PBEsol ΔSCF on r²SCAN geometries run on α-tin monoxide [P4/nmm], Vac_Sn-H_i pair, charge -1, atom: Sn with 4 O at 2.12 to 2.34 Å, 3.5 Å from the defect (remark: such values missed their lab check, which had only other elements) finished: Sn 3d XPS chemical shift relative to the defect-free host = -0.40 eV
transition-state theory on ωB97M-V//PBE0-D3(BJ) run on gas-phase reaction WOF4 + NH3 → WOF3(NH2) + HF (remark: not checked against measurements; the barrier from the reactants' complex may be much higher) finished: log10 of the pseudo-first-order rate coefficient (s⁻¹) at 200 °C under 100 Pa of the co-reactant = -6.0, log10 of the pseudo-first-order rate coefficient (s⁻¹) at 300 °C under 100 Pa of the co-reactant = -4.4, log10 of the pseudo-first-order rate coefficient (s⁻¹) at 400 °C under 100 Pa of the co-reactant = -3.3
rev-vdW-DF2 run on bare (101) surface of anatase TiO2, ordered monolayer of the carboxylic acid C7H6O2 (R-COOH → RCOO* + H*, R = phenyl, H* on a surface anion), molecular coverage 3.45 nm⁻², 2 per periodic cell (remark: this kind of calculation missed its lab check; such changes were mostly too negative) finished: work function shift relative to the uncoated surface, from the vacuum potential step in the absence of band bending = -1.54 eV
RPBE on rescaled r²SCAN geometries run on Ti (titanium) [P63/mmc], N_i, NH3 and H2 partial pressures of 1 bar each, compound formation neglected (remark: the same calculation in r2SCAN missed its lab check on heats of solution; beyond the dilute limit, so only a formal value) finished: log₁₀ solubility of N (N/host atomic ratio) at 100 °C = 40.1, log₁₀ solubility of N (N/host atomic ratio) at 400 °C = 22.7, log₁₀ solubility of N (N/host atomic ratio) at 800 °C = 14.9
RPBE run on Cl on an interfacial Si site (coherent interface, C54 TiSi2(001) / O-terminated α-quartz SiO2(0001)), 1 solute per 0.59 nm², 1:1 surface-cell coincidence, twist 0.1°, SiO2 strain -2.9% and -3.4%, axes set so that a < b < c (remark: the same calculation in r2SCAN missed its lab check; an idealized interface, with no sites tried inside the SiO2; the fracture surfaces are metastable; the host has moments that may be an artifact; the conductor would break within itself first; the bare oxygen-rich face may have a lower form) finished: Rice-Wang change in work of separation per solute atom, solute on the TiSi2 fracture surface (negative if embrittling) = -1.88 eV
r²SCAN ΔSCF run on monoclinic HfO2(010) sandwiched between TiN(001) electrodes with an excess of 3.7 O atoms/nm², Ti atom (bonded to 5 N at 1.94 to 2.15 Å; 2.3 Å from the defect's centre; in the electrode's outer plane) at an O vacancy (2.0 Å into the monoclinic HfO2(010) from the electrode's outer plane) in a stack (remark: atoms' shifts narrowly missed their lab check; one small model of the interface; a lower structure may be missing) finished: BE(Ti 2p3/2) from the Fermi level after calibration against a single measured line = 455.13 eV, Ti 2p BE shift vs. the mean BE inside the defect-free electrode = 0.16 eV
B2GP-PLYP-D3(BJ)//ωB97X-D3(BJ) run on gaseous Zr(NEtMe)⁻, triplet, anion of: (ethylmethylamido)zirconium (remark: the singlet is spin-contaminated, so the true gap is probably about twice this; spin-contaminated; an electronic state is unsure) finished: electronic energy of the singlet state with respect to the triplet state = 0.24 eV
DFT-r2SCAN run on O-site Cl in amorphous In-Zn mixed oxide ([In]:[Zn] = 1:3), charge +1, as a chloride ion, with Cl bonded to In at 2.49 Å, In at 2.59 Å, Zn at 2.63 Å (remark: a learned potential made the glass) finished: wavenumber of the highest harmonic normal mode of the defect in a frozen host = 283 cm^-1, net charge on that Cl (Bader partitioning) = -0.63 e
CCSD(T)//ωB97X-D3(BJ) run on the gas-phase dissociative ionization e⁻ + Re(OH)4 → Re(OH)3⁺ + OH + 2 e⁻ (remark: not checked against measurements; a ground state's spin is unsure) finished: thermochemical threshold at 0 K = 11.04 eV
r²SCAN+rVV10//rev-vdW-DF2 run on CH3C(CH)O adsorbate on Co(0001) (remark: the same calculation in rev-vdW-DF2 missed its lab check) finished: formation energy referenced to gas-phase CH4, H2O and H2 = 2.64 eV
r²SCAN-D4//ωB97X-D3(BJ) run on gas-phase electron–ZnClBr collision process yielding the ZnBr⁺ fragment ion, a neutral Cl atom and 2 free electrons (remark: not checked against measurements) finished: thermochemical threshold at 0 K = 13.21 eV
DFT-r2SCAN run on amorphous In-Ga-Zn-O (In:Ga:Zn = 1:3:2), O atom (neighbours Ga at 1.82 Å (which has 4 O), Ga at 1.92 Å (4 O), Zn at 1.99 Å (4 O)), pristine, quenched model 5 (remark: not checked against measurements; a learned potential made the glass) finished: initial-state O 1s core-level binding energy shift relative to the O average in the defect-free film = -0.52 eV
HSE06 ΔSCF on r²SCAN+rVV10 geometries run on a-SiO2 (4.1 OH/nm²), surface O atom (bonded to Si, and to Si of the adsorbate; 0.3 Å below the adsorbate-free surface's top heavy atom; one of 2 alike) beside the adsorbed product of the step O-H* + O-SiH(NMe2)2* → (O)2SiH(NMe2)* + HNMe2 (earlier: SiH(NMe2)3 binds at O-H and loses NMe2 as HNMe2), adsorbed at a surface density of 0.69 × 10¹⁴ per cm² (remark: its lab check passed, but had no case like this; one small patch, and a learned potential made the glass; the surface is metastable, as it has a lower form; the product may have lower forms) finished: BE(O 1s) relative to E_vac of the surface prior to adsorption (single-line experimental calibration) = 538.10 eV, XPS chemical shift of O 1s from the substrate component = -0.07 eV
scalar-relativistic r²SCAN run on isolated neutral Mg–Ca atom pair, lowest state found, V(r)/(Z_1Z_2e²/4πε_0r) (remark: not checked against measurements) finished: Coulomb screening function at an internuclear distance of 1.5 Å = 0.00549, Coulomb screening function at an internuclear distance of 1.6 Å = 0.00436, Coulomb screening function at an internuclear distance of 1.8 Å = 0.00295, Coulomb screening function at an internuclear distance of 2 Å = 0.00212, Coulomb screening function at an internuclear distance of 2.2 Å = 0.00156, Coulomb screening function at an internuclear distance of 2.4 Å = 0.00103
r²SCAN on r²SCAN+rVV10 geometries run on gaseous N,N'-dimethyl-2,4-pentanediimine (enamine) (Hnacnac), N atom (bonded to 2 C; accepting an H bond from N), single molecule in vacuum finished: N Bader charge (ground state) = -1.27 e, final-state partial charge on N from Bader analysis, including the charge of the core hole = -1.20 e
PBE0-D3(BJ)//ωB97X-D3(BJ) run on protonolysis reaction Ni(CH2CHCH2)2(g) + N2H4(g) → Ni(CH2CHCH2)(NH2NH)(g) + CH3CHCH2(g) (remark: the same calculation in ωB97M-V missed its lab check on activation energies) finished: activation enthalpy at 298 K relative to the separated reactants on the singlet surface = 53.1 kJ/mol
r²SCAN+rVV10 run on polar orthorhombic (Pca21) Hf0.5Zr0.5O2 with Ge on 6.25% of the cation sites and Ti on 6.25% of the cation sites, stress-free, one quasi-random Hf14Zr14Ge2Ti2O64 cell, single domain, axis 1 the long one and 3 along the polarization as counted from fluorite (remark: not checked against measurements; uncertain, as one strain is very soft; functionals disagree widely) finished: d33 = -3.2 pm/V
RPBE at r²SCAN's lattice run on β-silicon nitride, P_N, charge 0, C1 but nearly Cs symmetry, atom: the defect's P, with 3 Si as neighbours finished: largest wavenumber from the one-atom partial Hessian (rest of the lattice frozen) = 548 cm^-1
ωB97X-D3(BJ) run on the transition state of the gas-phase ligand exchange RhCp(CO)2 + AlH3 → RhH(CO)2 + AlH2Cp, singlet path finished: Al-C distance (forming bond) = 2.77 Å, MBO of the forming Al–C bond = 0.16
r²SCAN+rVV10 on r²SCAN geometries run on extra Ga atom in OSG (SiCOH) with a CH3:Si ratio of 1:3, +2 charge state, Fermi level at the middle of the gap, averaged over supercells using the most stable site in each (remark: not checked against measurements; the glass is a bond-switching model) finished: solution energy relative to bulk Ga = 4.44 eV, solution energy (atomic Ga reference) = 1.41 eV
DFT-r2SCAN run on amorphous In-Ga-Zn-O (In:Ga:Zn = 1:1:4), Zn atom (bonded to 4 O; 3.91 Å from the defect) at interstitial H (charge +1; as a hydroxyl; nearest metals Zn at 2.5 Å, In at 2.6 Å, Ga at 2.7 Å, In at 2.8 Å and Zn at 2.9 Å) (remark: such values missed their lab check; a learned potential made the glass) finished: zinc-67 quadrupolar coupling C_Q = -17.7 MHz, quadrupolar asymmetry = 0.55
DFT-HSE06 run on WO3 [P21/c], Sb on W's site (remark: this charge state isn't settled) finished: dNN(Sb–O) at q = +3 = 1.86 Å, off-centre displacement of the Sb atom at charge +3 = 0.52 Å, dNN(Sb–O) at q = -1 = 1.90 Å, off-centre displacement of the Sb atom at charge -1 = 0.10 Å, dNN(Sb–O) at q = -2 = 1.89 Å, off-centre displacement of the Sb atom at charge -2 = 0.12 Å
r²SCAN+rVV10//rev-vdW-DF2 run on SiHI(a) → SiI(a) + H(a) on the Si-terminated (111) face of TiSi2, Strukturbericht C54 (remark: the same calculation in rev-vdW-DF2 missed its lab check) finished: activation barrier relative to the adsorbed reactant = 0.53 eV
rev-vdW-DF2 run on the reaction hfac* + NH3* → Hhfac* + NH2* on Rh(211), Hhfac: hexafluoroacetylacetone (enol), hfac: hexafluoroacetylacetonate (remark: not checked against measurements) finished: ΔE of reaction with adsorbates at infinite separation = -0.20 eV
DFT-r2SCAN run on polar Pca2₁ Hf0.5Zr0.5O2 containing Gd on 12.5% of cation sites together with compensating O-site vacancies on 3.12% of O sites, (001) layer strained biaxially by 0%, random alloy modelled by a single Hf14Zr14Gd4O62 SQS, no domain walls, long axis as 1 and polarization direction as 3, fluorite taken as the nonpolar reference (remark: not checked against measurements) finished: elastic constant C44 = 75 GPa, elastic constant C55 = 59 GPa, elastic constant C66 = 97 GPa
HSE06 (partly with r²SCAN force constants) + T-matrix and Boltzmann transport run on zinc-blende boron phosphide, Hf_B, RTA at 300 K, 1×10²⁰ cm⁻³ defects in the +1 charge state, Hf displaced from the lattice site on relaxation, without phonon–carrier scattering (remark: the same calculation in r2SCAN missed its lab check on dopants that give free carriers; from a small supercell, whose images affect the defect strongly) finished: upper cutoff frequency for 50% of the cumulative phonon thermal conductivity = 5.8 THz, phonon mean free path (MFP) at which cumulative κ reaches 50% of the total = 64 nm
r²SCAN+rVV10 run on hydrogen-free silicon oxycarbide glass with 9 atomic percent carbon (simulated as Si42C10O64), reaction Si-O + H2O → Si-OH + H-O of one molecule with one Si-O bond, for one representative 1.63 Å Si–O bond, attacked Si coordinated by 4 O, leaving O by 2 Si, Si–O–Si angle 134° (remark: barely checked against measurements; the glass is a bond-switching model; probably about 0.2 eV too low, to judge by coupled cluster on molecules; the attacked bond doesn't fully break) finished: TS energy (relative to the isolated molecule and bare glass) = 1.24 eV, energy barrier relative to the most stable pre-reaction complex at the bond = 1.44 eV
DFT-r2SCAN run on amorphous In-Ga-Zn-O (In:Ga:Zn = 3:2:1), O atom (bonded to 3 In and 1 Ga; 3.24 Å from the defect) at an O vacancy holding one H (charge -1; as H on metal; the missing O was bonded to 3 In and 1 Ga; nearest metals Ga at 1.6 Å, In at 1.7 Å, In at 2.3 Å, In at 2.5 Å and Ga at 3.7 Å) (remark: not checked against measurements; a learned potential made the glass; it may ionize in a larger cell; metals trap two of the electrons, and in HSE06 such forms are almost never as stable as charge +1; without the cell's charged background, about 0.2 eV higher per unit of positive charge; with the core hole its sign may differ) finished: initial-state O 1s core-level binding energy shift relative to the O average in the defect-free film = 0.04 eV, initial-state ΔBE(O 1s) vs. the same atom without the defect = -0.38 eV
ωB97M-V/C-PCM//B3LYP-D4 run on Si-H cleavage reaction between the OH⁻ anion and SiGe in aqueous media (cluster model: Si(GeH3)2(SiH3)-H), microsolvated by 3 extra waters, 1 mol/L etchant, associative route (remark: this method missed its lab check) finished: maximum Gibbs energy rise from the reactants or any minimum to a later transition state at 25 °C = 71.6 kJ/mol, log₁₀(k_TST/s⁻¹) per bond (25 °C, [etchant] = 1 M) = 0.2
r²SCAN+rVV10 run on single Cu adatom on Mo(110) with Cr in a quarter of its top layer (remark: this method missed its lab check on metal adatoms; the added element's arrangement is assumed) finished: E_ads (vs. isolated atom, negative = bound) = -3.776 eV
PBEsol + Boltzmann transport with a constant mean free path run on WTe2 [Pmn21], r2SCAN structure, axes a < b < c (remark: the same calculation in r2SCAN missed its lab check; without dispersion, so weakly bound layers or chains may lie too far apart; its Fermi surface is small, so slight doping could change this greatly; so anisotropic that a polycrystal's value can lie far from the mean) finished: apparent Hall density at T = 295 K based on the magnitude of the average RH = 0.130 ×10²² cm⁻³, Hall mobility μH at 295 K per nanometer of mean free path = 3.01 cm² V⁻¹ s⁻¹
transition-state theory on rev-vdW-DF2//r²SCAN+rVV10 run on clean Cu(111), reaction Hf(NEtMe)4 → Hf(NEtMe)3* + NEtMe* (Hf(NEtMe)4 = tetrakis(ethylmethylamido)hafnium) at a full inhibitor layer of acetylacetone (enol) (bound by Hacac → C5H7O2* + ½ H2; 2.7 per nm²), A = 1.48 nm², P = 10 Pa (remark: not checked against measurements; a product has no bond to the surface, and might desorb; from a constrained structure, not a true saddle; includes a rearrangement of the surface; the inhibitors move aside, over an unknown barrier; the top may be a constrained point on the way into the layer; with estimated vibrations) finished: log₁₀ of the net reaction rate per surface site (s⁻¹) at 150 °C, side reactions ignored = -5.0, log₁₀ of the net reaction rate per surface site (s⁻¹) at 250 °C, side reactions ignored = -4.9, log₁₀ of the net reaction rate per surface site (s⁻¹) at 350 °C, side reactions ignored = -4.9